First-principles data

[r2SCAN+rVV10] OH-terminated SiO2(101) (α-cristobalite, single silanols, 4.9 OH nm⁻²), etch step (*O)3Si(CH3) + HF(g) → (*O)3SiF + CH4(g) (HF replacing CH3), in-plane cell area of 1.63 nm²: highest occupied orbital energy ε_HOMO of the slab relative to E_vac (post-step, any volatile product removed) = -8.18 eV, lowest unoccupied energy level of the slab relative to vacuum after the reaction step and removal of any gaseous product = -1.57 eV, Δμ⊥ per cell (outward positive, post-step minus pre-step surface, any gas product gone) = -0.22 e Å
[r2SCAN+rVV10] 2×1-reconstructed Si(100) with both atoms of each dimer terminated by one Cl apiece, supercell area of 1.18 nm²: highest occupied state of the slab referenced to the vacuum level = -6.22 eV, energy of the slab's lowest empty electronic level with the vacuum level at zero = -4.71 eV